Calculated properties

1. Pd1 Ti1 in No. 129: revTPSS mean Fermi speed 2.587 10⁵ m/s
2. Ag3 Ga1 in No. 221: rVV10 (remark: doubtful) mean Fermi speed 10.69 10⁵ m/s
3. Ru1 Zn1 Zr2 in No. 123: AM05 (remark: doubtful) mean Fermi speed 3.482 10⁵ m/s
4. Al1 Ga3 in No. 221: rSCAN (remark: doubtful) mean Fermi speed 12.33 10⁵ m/s
5. Hf1 In2 Zn1 in No. 123: r2SCAN+rVV10 (remark: doubtful) mean Fermi speed 8.027 10⁵ m/s
6. Al1 Au1 Ni2 in No. 123, on the lattice of Ni2AuGa: r2SCAN mean Fermi speed 2.710 10⁵ m/s, largest local magnetic moment (spin contribution) 0.000 Bohr magnetons
7. Cu1 V1 in No. 11: optPBE-vdW (remark: doubtful) mean Fermi speed 2.760 10⁵ m/s
8. Hf2 Ir1 Pd1 in No. 225, on the lattice of Hf2MnIr: r2SCAN+rVV10 (remark: doubtful) mean Fermi speed 5.395 10⁵ m/s
9. Co1 La1 in No. 166: MS-PBEl mean Fermi speed 1.824 10⁵ m/s
10. LiAgCu in Imm2, on the lattice of AuAgCu: HSE06 (remark: doubtful) mean Fermi speed 10.96 10⁵ m/s
11. Pd3Au in Pmm2: r2SCAN (remark: doubtful) mean Fermi speed 2.320 10⁵ m/s
12. Al2 Cu1 Ti1 in No. 160: revTPSS (remark: doubtful) mean Fermi speed 3.794 10⁵ m/s
13. Ge1 Si1 Ti2 in No. 65: PBEsol (remark: doubtful) mean Fermi speed 3.400 10⁵ m/s
14. Au1 In1 Mg2 in No. 225: LDA (remark: doubtful) mean Fermi speed 13.39 10⁵ m/s
15. WAl2Cu in P4/mmm: LDA (remark: doubtful) mean Fermi speed 6.042 10⁵ m/s
16. P2 Ta1 V1 in No. 164, on the lattice of VWP2: WC (remark: doubtful) mean Fermi speed 2.831 10⁵ m/s
17. Ag1 Rh1 Sr2 in No. 123: HSE06 mean Fermi speed 7.611 10⁵ m/s, Voigt–Reuss–Hill shear modulus 15.37 GPa, E_VRH 40.64 GPa, second-order elastic constant C11 54.51 GPa, second-order elastic constant C12 33.14 GPa, second-order elastic constant C13 27.95 GPa
18. La1 Pt3 in No. 221: WC (remark: doubtful) mean Fermi speed 4.258 10⁵ m/s
19. Au1 Sb1 Sn1 in No. 216: HSE06 mean Fermi speed 7.266 10⁵ m/s
20. Cu1 La1 Y2 in No. 99: LDA (remark: doubtful) mean Fermi speed 2.669 10⁵ m/s
21. Zn1 Zr3 in No. 47: optB86b-vdW (remark: doubtful) mean Fermi speed 2.743 10⁵ m/s
22. NiAs-type ScTe in P63/mmc, +2% uniaxial strain along [1-100], other dimensions held: AM05 (remark: doubtful) mean Fermi speed 2.841 10⁵ m/s
23. NbW3 in Immm: mBEEF (remark: doubtful) mean Fermi speed 8.166 10⁵ m/s
24. lanthanum(II) bromide in No. 160, +1.2% biaxial strain in the (0001) plane: r2SCAN+D3(BJ) mean Fermi speed 1.016 10⁵ m/s, E_strain 1.943 meV/atom, avg. in-plane stress (+ = tension) 0.670 GPa
25. Ag1 Pt2 Zn1 in No. 123, at 6 GPa: PBEsol (remark: doubtful) mean Fermi speed 9.397 10⁵ m/s
26. L1₂-ordered Pd₃Ag, -2.25% biaxial strain in the (001) plane, other dimensions held: LAK (remark: doubtful) mean Fermi speed 3.240 10⁵ m/s
27. Cd2 Mg1 Sn1 in No. 123: BEEF-vdW (remark: doubtful) mean Fermi speed 10.76 10⁵ m/s
28. Ca2 Ni1 Pd1 in No. 225, on the lattice of Ca2PtPd: TPSS (remark: doubtful) mean Fermi speed 4.262 10⁵ m/s, largest local magnetic moment (spin contribution) 0.001 Bohr magnetons
29. Ge1 Mg2 Si1 in No. 38: HISS (remark: doubtful) mean Fermi speed 8.283 10⁵ m/s
30. calcium disilicide in No. 191, on the lattice of BaSi2: r2SCAN (remark: doubtful) mean Fermi speed 7.806 10⁵ m/s
31. Cu1 Li1 in No. 221: BEEF-vdW (remark: doubtful) mean Fermi speed 9.218 10⁵ m/s
32. In1 Ir2 Zr1 in No. 123: LAK (remark: doubtful) mean Fermi speed 6.512 10⁵ m/s